Computed values

Q: What does PBEsol on HSE06 geometries give for S on a lattice site next to C on a lattice site in diamond-cubic germanium (at the measured lattice, charge +1, spin 1/2, about C3v symmetry, nucleus: Ge with 1 C at 2.00 Å and 3 Ge at 2.46 to 2.50 Å, 2.0 Å from the atom with the most spin, mean of 3 alike) (remark: the isotropic part lacks core polarization)?
A: The ⁷³Ge isotropic HF parameter a is 5.15 MHz and the ⁷³Ge axial hyperfine parameter b (defined by A∥ = a + 2b) is -0.07 MHz.

Q: What does HSE06 hybrid DFT give for Al on Ge's site next to N on O's site in rutile GeO2 in P42/mnm (charge +1, spin 1/2, about C1 symmetry, nucleus: Ge with 5 O at 1.84 to 1.92 Å and 1 N at 1.94 Å, 1.94 Å from the atom with the most spin) (remark: this charge is never the stable one; the isotropic part lacks core polarization)?
A: The ⁷³Ge isotropic HF parameter a is 13.9 MHz and the ⁷³Ge axial hyperfine parameter b (defined by A∥ = a + 2b) is 0.39 MHz.